Compound	Symmetry	Theory	Result
cubic Os4 Pr1 Sb12	#204	DFT (r2SCAN)	mean atoms-in-molecules (AIM) basin volume for Pr 22.7 Å³; mean atoms-in-molecules (AIM) basin volume for Os 21.7 Å³; mean atoms-in-molecules (AIM) basin volume for Sb 25.1 Å³
Nd3CuSiS7	P63	DFT (r2SCAN)	mean atoms-in-molecules (AIM) basin volume for Nd 18.8 Å³; mean atoms-in-molecules (AIM) basin volume for Cu 13.0 Å³; mean atoms-in-molecules (AIM) basin volume for Si 5.4 Å³; mean atoms-in-molecules (AIM) basin volume for S 26.5 Å³
tetragonal Ca4 Mg5 Y1	#123	DFT (r2SCAN)	mean atoms-in-molecules (AIM) basin volume for Ca 18.3 Å³; mean atoms-in-molecules (AIM) basin volume for Y 25.6 Å³; mean atoms-in-molecules (AIM) basin volume for Mg 41.4 Å³
Ag2In2GeSe6	Cc	r²SCAN+rVV10	mean atoms-in-molecules (AIM) basin volume for Ag 22.7 Å³; mean atoms-in-molecules (AIM) basin volume for In 20.1 Å³; mean atoms-in-molecules (AIM) basin volume for Ge 14.5 Å³; mean atoms-in-molecules (AIM) basin volume for Se 31.1 Å³
Zr4As3	I-43d	DFT (r2SCAN)	mean atoms-in-molecules (AIM) basin volume for Zr 15.6 Å³; mean atoms-in-molecules (AIM) basin volume for As 24.5 Å³
hexagonal Au2 Ir1 Y3 Zn3	#189	DFT (r2SCAN)	mean atoms-in-molecules (AIM) basin volume for Y 15.6 Å³; mean atoms-in-molecules (AIM) basin volume for Ir 25.8 Å³; mean atoms-in-molecules (AIM) basin volume for Au 29.8 Å³; mean atoms-in-molecules (AIM) basin volume for Zn 16.6 Å³
trigonal F6 K1 Rh1 Tl1	#149	DFT (r2SCAN)	mean atoms-in-molecules (AIM) basin volume for K 21.2 Å³; mean atoms-in-molecules (AIM) basin volume for Tl 27.6 Å³; mean atoms-in-molecules (AIM) basin volume for Rh 11.1 Å³; mean atoms-in-molecules (AIM) basin volume for F 16.3 Å³
triclinic C12H17Cl2NO4	#2	r²SCAN+rVV10	mean atoms-in-molecules (AIM) basin volume for C 8.4 Å³; mean atoms-in-molecules (AIM) basin volume for H 5.8 Å³; mean atoms-in-molecules (AIM) basin volume for O 16.4 Å³; mean atoms-in-molecules (AIM) basin volume for N 8.4 Å³; mean atoms-in-molecules (AIM) basin volume for Cl 29.6 Å³
monoclinic Ir1 La2 Si1	#11	DFT (r2SCAN)	mean atoms-in-molecules (AIM) basin volume for La 24.1 Å³; mean atoms-in-molecules (AIM) basin volume for Ir 30.0 Å³; mean atoms-in-molecules (AIM) basin volume for Si 23.4 Å³
orthorhombic Ca2 La1 Pt1	#62	DFT (r2SCAN)	mean atoms-in-molecules (AIM) basin volume for Ca 18.1 Å³; mean atoms-in-molecules (AIM) basin volume for La 43.1 Å³; mean atoms-in-molecules (AIM) basin volume for Pt 46.8 Å³
orthorhombic CH5MnO4P	#62	r²SCAN+rVV10	mean atoms-in-molecules (AIM) basin volume for Mn 10.1 Å³; mean atoms-in-molecules (AIM) basin volume for H 5.2 Å³; mean atoms-in-molecules (AIM) basin volume for C 13.0 Å³; mean atoms-in-molecules (AIM) basin volume for P 3.4 Å³; mean atoms-in-molecules (AIM) basin volume for O 15.8 Å³
silinaite (NaLiSi2O5·2H2O)	-	DFT (r2SCAN)	mean atoms-in-molecules (AIM) basin volume for Na 8.6 Å³; mean atoms-in-molecules (AIM) basin volume for Li 3.1 Å³; mean atoms-in-molecules (AIM) basin volume for H 1.9 Å³; mean atoms-in-molecules (AIM) basin volume for Si 2.8 Å³; mean atoms-in-molecules (AIM) basin volume for O 17.6 Å³
Mg14ZrAl	P-6m2	DFT (r2SCAN)	mean atoms-in-molecules (AIM) basin volume for Mg 15.8 Å³; mean atoms-in-molecules (AIM) basin volume for Zr 77.8 Å³; mean atoms-in-molecules (AIM) basin volume for Al 51.1 Å³
tetragonal Au1 Nb1 Pt1 Zn1	#99	DFT (r2SCAN)	mean atoms-in-molecules (AIM) basin volume for Nb 13.8 Å³; mean atoms-in-molecules (AIM) basin volume for Pt 18.9 Å³; mean atoms-in-molecules (AIM) basin volume for Au 19.6 Å³; mean atoms-in-molecules (AIM) basin volume for Zn 11.1 Å³
tetragonal Cu2 Pd3 Zn1	#123	DFT (r2SCAN)	mean atoms-in-molecules (AIM) basin volume for Pd 15.9 Å³; mean atoms-in-molecules (AIM) basin volume for Cu 11.0 Å³; mean atoms-in-molecules (AIM) basin volume for Zn 10.8 Å³
orthorhombic Ca1 Ru2	#63	DFT (r2SCAN)	mean atoms-in-molecules (AIM) basin volume for Ca 12.3 Å³; mean atoms-in-molecules (AIM) basin volume for Ru 20.3 Å³